DFT results

At the r2SCAN meta-GGA level, titanium monoaluminide (TiAl) (space group P4/mmm) (L1₀ lattice, sheared in the [100] direction on the (001) plane, remaining stresses relaxed) (remark: run without spin, though a magnetic state lies lower at the highest stress) shows a true shear stress τ at γ = 1.4% of 1.74 GPa, a true shear stress τ at γ = 3.5% of 4.32 GPa, a true shear stress τ at γ = 7% of 8.42 GPa, a true shear stress τ at γ = 10.5% of 12.1 GPa, a true shear stress τ at γ = 14% of 15.1 GPa and a true shear stress τ at γ = 17.5% of 17.0 GPa.